r²SCAN on PBEsol geometries run on cubic NiAl (Pm-3m, no. 221), B randomly substituted for Al, concentration 24% on the aluminum sublattice, 11.8 per 100 sites overall (remark: the lattice partly rebuilt itself on relaxing; not fully relaxed) finished: density of states at the Fermi level = 0.34 states/(eV atom)
r²SCAN+rVV10 run on clean m-ZrO2(-111), surface Zr atom (bonded to 6 O, and to S of the adsorbate; 1.1 Å below the adsorbate-free surface's top heavy atom) beside intact adsorbed H2S, adsorbed at a surface density of 0.75 × 10¹⁴ per cm² (remark: at best metastable, as a reacted form is lower) finished: shortest Zr–O bond length = 2.08 angstrom, longest Zr-O bond distance = 2.30 angstrom, Zr–S bond length to the adsorbate = 2.85 angstrom
RPBE on rescaled r²SCAN geometries run on cubic TaN (Fm-3m, no. 225), freestanding 2.2-nm-thick (100)-oriented thin film, at 300 K, for charge transport in the [011] direction in a slab of 10 atomic planes (remark: not checked against measurements) finished: width-normalised ballistic conductance for a chemical potential shift of -0.2 eV = 32.2 G₀/nm, width-normalised ballistic conductance for a chemical potential shift of -0.1 eV = 32.4 G₀/nm, width-normalised ballistic conductance for a chemical potential shift of +0.1 eV = 31.2 G₀/nm, width-normalised ballistic conductance for a chemical potential shift of +0.2 eV = 30.7 G₀/nm
r²SCAN with a full core hole run on amorphous gallium zinc oxide with an atomic Ga:Zn ratio of 5:1, O atom (neighbours Ga at 1.89 Å (which has 3 O), Ga at 1.98 Å (5 O), Ga at 2.06 Å (5 O); 3.02 Å from the defect) at an O vacancy (charge 0; the missing O was bonded to 3 Ga and 1 Zn; nearest metals Ga at 1.4 Å, Ga at 1.8 Å, Zn at 2.6 Å, Ga at 2.8 Å and Ga at 3.5 Å), 1 eV smearing, energy calibration from the experimental ZnO peak position (remark: such values missed their lab check; a learned potential made the glass; includes a lasting rearrangement of the glass) finished: O K-edge absorption threshold (taken at a cross-section of 0.25 Mb) = 531.94 eV, centre of gravity of the oxygen K-edge X-ray absorption spectrum over 528–548 eV = 538.72 eV, O K-edge NEXAFS peak position (1st of 3) = 534.3 eV, O K-edge NEXAFS peak energy (2nd peak out of 3) = 539.2 eV, O K-edge photoabsorption peak location (no. 3 of 3) = 547.0 eV
LAK on r²SCAN geometries run on amorphous In-Ga-Zn oxide (In:Ga:Zn = 2:1:3), Zn atom (bonded to 4 O; 3.39 Å from the defect) at interstitial H (charge -1; as H on metal; nearest metals In at 1.8 Å, Zn at 2.4 Å, Zn at 2.5 Å, In at 2.8 Å and Zn at 3.0 Å) (remark: such values missed their lab check; a learned potential made the glass; usually not the lowest form at this charge) finished: ⁶⁷Zn NQCC (C_Q) = -28.7 MHz
r²SCAN+rVV10 run on an As dangling bond (backed by one Al, one Ga and one In) near the interface of Al2O3 on As-terminated In0.5Ga0.5As(001), 1.0 Å into the In0.5Ga0.5As from interface 2, the lower As-terminated (001) face of In0.5Ga0.5As against Al2O3, total charge 0, reaction: As• + H2S → As-SH + H (remark: one path at one site in one model; the released atom ends up bonded, not free; an end point may not be fully relaxed; more than one step, with one saddle converged; the path dips below its start; HSE06 and r2SCAN have different tops; not checked against measurements) finished: barrier for the forward reaction = 0.50 eV
optB88-vdW//rev-vdW-DF2 run on CNH* dissociation into NH* and C* on the Al-terminated Ni2Al3(10-11) surface (remark: the same calculation in rev-vdW-DF2 missed its lab check) finished: barrier height from the adsorbed reactant to the transition state = 0.94 eV
r²SCAN+rVV10 run on Ge dangling bond with three Ge back-bonds in the near-interface region of Ge(001) covered by GeO2, model 2, 2.3 Å into the Ge from interface 1, total charge 0, reaction: Ge• + H2 → Ge-H + H (remark: one path at one site in one model; not checked against measurements) finished: energy of the separated products relative to the separated reactants = 1.49 eV
PBEsol on HSE06 geometries run on monoclinic HfO2 (P21/c), La on Hf's site next to interstitial Cu, charge +1, spin 1/2, about C1 symmetry, nucleus: O with 1 Cu at 1.92 Å and 3 Hf at 2.13 to 2.21 Å, 1.92 Å from the atom with the most spin finished: isotropic hyperfine interaction with the oxygen-17 nucleus = -34.4 MHz, uniaxial hyperfine constant b of the oxygen-17 nucleus (A∥ = a + 2b) = -19.4 MHz, CQ(¹⁷O) = -3.65 MHz, Voronoi spin population of the atom = 0.116 electrons
HSE06 (relaxed in HSE06) run on O vacancy with one H inside, in amorphous InGaSnZnO of composition In:Ga:Sn:Zn = 2:1:1:2, per-site values, averaged (remark: a learned potential made the glass; not checked against measurements; leaves out levels buried in the valence band, so may be too shallow; some of its traps are shallow in r2SCAN, and may ionise in a larger cell) finished: Ed − EC (filled KS defect level), q = -1 = -0.88 eV
HSE06 on r²SCAN geometries run on amorphous InGaZnO_x (In/Ga/Zn molar ratio 1/1/2), O atom (bonded to 2 In and 2 Zn; 2.83 Å from the defect) at an O vacancy holding one H (charge -1; as H on metal; the missing O was bonded to 1 Ga and 2 Zn; nearest metals Zn at 1.6 Å, Ga at 1.7 Å, Zn at 2.1 Å, Zn at 3.2 Å and Ga at 3.3 Å) (remark: such values missed their lab check; a learned potential made the glass; it may ionize in a larger cell; metals trap two of the electrons, and in HSE06 such forms are almost never as stable as charge +1) finished: ¹⁷O quadrupole coupling C_Q (eQV_zz/h) = -3.65 MHz
DD-r²SCAN run on diamond cubic Si (Fd-3m), interstitial F next to interstitial O, net spin 1 μB at charge 0 and 0 μB at charge -1, in a metastable form at charge -1 (remark: one charge is never the lowest (negative U); one charge would lose its carrier to a band) finished: acceptor level (0/-) above Ev = 1.20 eV, acceptor level (0/-) below Ec = -0.05 eV